Computed values

We ran harmonic transition-state theory on RPBE//rev-vdW-DF2 on the reaction NH* + O* → OH* + N* on Si-terminated CoSi2(111) precovered with 16.1 Si per nm² (1.12 nm² cell) and found that its log10 of the site-normalized forward rate constant in s⁻¹ at unit coverages, 200 °C is 10.7, its log10 of the site-normalized forward rate constant in s⁻¹ at unit coverages, 300 °C is 11.1 and its log10 of the site-normalized forward rate constant in s⁻¹ at unit coverages, 400 °C is 11.3. We ran r2SCAN+rVV10 on an m-Hf0.5Zr0.5O2 (111) slab in vacuum (P21/c, 5 cation layers) (Hf and Zr in alternate planes, with 5 H2O taken up on each face per 49 Å² cell) (remark: not checked against measurements; some molecules are loosely bound and turn easily; sensitive to the arrangement of H; the k-mesh can miss a band edge) and found that its ionisation energy I measured to the upper of the slab's two vacuum levels is 5.49 eV, its surface ionization potential on the side where the vacuum level lies lower is 5.40 eV, its electron affinity Eea of the termination with the higher vacuum energy is 1.09 eV, its EA (lower-vacuum-level face) is 1.00 eV and its calculated band gap (counting any surface states) is 4.41 eV.